DFT results

## Si dangling bond (backed by two O and one Si) with P in place of the Si near the interface of SiO2 on Si(110), at a depth of 1.4 Å in amorphous SiO2 from interface 1
DFT-HSE06 results
remark: one site in one model; shallow levels aren't counted
q for all EF within the Si band gap: 0.00 e